Calculated properties

When the reaction Ru(Me-amd)* → Ru(CH3NC(CH2)NCH3)* + H* on Ru(10-11) (Me-amd: N,N'-dimethylacetamidinate) is calculated with harmonic transition-state theory on rev-vdW-DF2 (remark: this method missed its lab check on barriers), the log10 of the forward rate constant in s⁻¹ (200 °C) is 10.3, the log10 of the forward rate constant in s⁻¹ (300 °C) is 10.8, the log10 of the forward rate constant in s⁻¹ (400 °C) is 11.1 and the log10 of the backward rate constant in s⁻¹ (300 °C, per site at unit coverages) is 6.7. When the elementary step SiH₃Cl* → SiH₂Cl* + H* on the Si termination of C54-TiSi₂(111) at 8.8 nm⁻² Si precoverage (surface cell area 1.36 nm²) is calculated with harmonic transition-state theory on RPBE//rev-vdW-DF2 (remark: the reactant is unbound in this method, so this means little), the log10 of the forward rate constant in s⁻¹ (200 °C) is 0.8, the log10 of the forward rate constant in s⁻¹ (300 °C) is 2.7 and the log10 of the forward rate constant in s⁻¹ (400 °C) is 4.0. When the reaction MoCp2Cl2* + Si* → MoCp2Cl* + SiCl* on Mo(110) is calculated with harmonic transition-state theory on r2SCAN+rVV10//rev-vdW-DF2 (remark: the same calculation in rev-vdW-DF2 missed its lab check on barriers; the barrier may be too low, as DFT didn't follow the whole path; the barrier may be far too high, as the path may not begin at the reactant's lowest pose), the log10 of the forward rate constant in s⁻¹ (200 °C, per site at unit coverages) is -1.9, the log10 of the forward rate constant in s⁻¹ (300 °C, per site at unit coverages) is 0.7, the log10 of the forward rate constant in s⁻¹ (400 °C, per site at unit coverages) is 2.6 and the log10 of the backward rate constant in s⁻¹ (300 °C, per site at unit coverages) is -21.9. We ran harmonic transition-state theory on RPBE//rev-vdW-DF2 on dissociation of adsorbed SiH₃F into SiH₂F* and H* on Si-terminated Mo₅Si₃(110) (remark: the barrier may be too low, as DFT didn't follow the whole path; it probably has a faster way to split) and found that its log10 of the forward rate constant in s⁻¹ (200 °C) is 12.8, its log10 of the forward rate constant in s⁻¹ (300 °C) is 12.9, its log10 of the forward rate constant in s⁻¹ (400 °C) is 12.9, its log10 of the backward rate constant in s⁻¹ (300 °C, per site at unit coverages) is 6.8 and its log10 of the reaction probability per collision from the gas (300 °C) is 0.0. We ran harmonic transition-state theory on optB88-vdW//rev-vdW-DF2 on the transfer of one H atom from adsorbed C₆H₆ to the Rh(111) surface to leave adsorbed cyclo[CCHCHCHCHCH] (remark: the same calculation in rev-vdW-DF2 missed its lab check on barriers) and found that its log10 of the forward rate constant in s⁻¹ (200 °C) is 2.1, its log10 of the forward rate constant in s⁻¹ (300 °C) is 4.1, its log10 of the forward rate constant in s⁻¹ (400 °C) is 5.5, its log10 of the backward rate constant in s⁻¹ (300 °C, per site at unit coverages) is 8.9 and its log10 of the reaction probability per collision from the gas (300 °C) is 0.0. We ran harmonic transition-state theory on optB88-vdW//rev-vdW-DF2 on the reaction NH* + O* → OH* + N* on Si-terminated hexagonal MoSi2(10-11) (remark: the same calculation in rev-vdW-DF2 missed its lab check on barriers) and found that its log10 of the forward rate constant in s⁻¹ (200 °C, per site at unit coverages) is 4.5, its log10 of the forward rate constant in s⁻¹ (300 °C, per site at unit coverages) is 6.0, its log10 of the forward rate constant in s⁻¹ (400 °C, per site at unit coverages) is 7.1 and its log10 of the backward rate constant in s⁻¹ (300 °C, per site at unit coverages) is 13.0. When Al–F bond cleavage (Al(N(CH₃)₂)2F* → Al(N(CH₃)₂)2* + F*) on the Al/Co termination of CoAl(110) is calculated with harmonic transition-state theory on rev-vdW-DF2 (remark: this method missed its lab check on barriers), the log10 of the forward rate constant in s⁻¹ (200 °C) is 4.1, the log10 of the forward rate constant in s⁻¹ (300 °C) is 5.8, the log10 of the forward rate constant in s⁻¹ (400 °C) is 6.9, the log10 of the backward rate constant in s⁻¹ (300 °C, per site at unit coverages) is 12.4 and the log10 of the reaction probability per collision from the gas (300 °C) is 0.0. We ran harmonic transition-state theory on r2SCAN+rVV10//rev-vdW-DF2 on the reaction Ti(N(CH3)2)(NH2)(Cp)* → Ti(N(CH3)2)Cp(NH)* + H* on N/Ti-terminated TiN(100) (remark: the same calculation in rev-vdW-DF2 missed its lab check on barriers) and found that its log10 of the forward rate constant in s⁻¹ (200 °C) is 3.8, its log10 of the forward rate constant in s⁻¹ (300 °C) is 5.3, its log10 of the forward rate constant in s⁻¹ (400 °C) is 6.4 and its log10 of the backward rate constant in s⁻¹ (300 °C, per site at unit coverages) is 5.7. When the reaction Ti(CH3)2Cp2* + H* → Ti(CH3)2(Cp)* + CpH* on Al-terminated Al3Ti(110) is calculated with harmonic transition-state theory on optB88-vdW//rev-vdW-DF2 (remark: the same calculation in rev-vdW-DF2 missed its lab check on barriers; only an estimate, as no saddle converged), the log10 of the forward rate constant in s⁻¹ (200 °C, per site at unit coverages) is -6.5, the log10 of the forward rate constant in s⁻¹ (300 °C, per site at unit coverages) is -3.0, the log10 of the forward rate constant in s⁻¹ (400 °C, per site at unit coverages) is -0.5 and the log10 of the backward rate constant in s⁻¹ (300 °C, per site at unit coverages) is -3.8. When the reaction CH3NC* + O* → CH2NC* + OH* on Cu(111) is calculated with harmonic transition-state theory on RPBE//rev-vdW-DF2, the log10 of the forward rate constant in s⁻¹ (200 °C, per site at unit coverages) is 5.7, the log10 of the forward rate constant in s⁻¹ (300 °C, per site at unit coverages) is 6.8, the log10 of the forward rate constant in s⁻¹ (400 °C, per site at unit coverages) is 7.5 and the log10 of the backward rate constant in s⁻¹ (300 °C, per site at unit coverages) is 9.0. When CH₃CH(CH₃)NCHCHNC(CH₂)CH₃* → CH₃CH(CH₃)NCHCHNC(CH)CH₃* + H* on Al/Ni-terminated NiAl(110) is calculated with harmonic transition-state theory on RPBE//rev-vdW-DF2, the log10 of the forward rate constant in s⁻¹ (200 °C) is 7.8, the log10 of the forward rate constant in s⁻¹ (300 °C) is 8.7, the log10 of the forward rate constant in s⁻¹ (400 °C) is 9.4, the log10 of the backward rate constant in s⁻¹ (300 °C, per site at unit coverages) is 8.0 and the log10 of the reaction probability per collision from the gas (300 °C) is -12.1. When SiH₂Cl* → SiH₂* + Cl* on Co/Si-terminated CoSi₂(110) is calculated with harmonic transition-state theory on optB88-vdW//rev-vdW-DF2 (remark: the same calculation in rev-vdW-DF2 missed its lab check on barriers), the log10 of the forward rate constant in s⁻¹ (200 °C) is 7.7, the log10 of the forward rate constant in s⁻¹ (300 °C) is 8.6, the log10 of the forward rate constant in s⁻¹ (400 °C) is 9.3 and the log10 of the backward rate constant in s⁻¹ (300 °C, per site at unit coverages) is 9.6.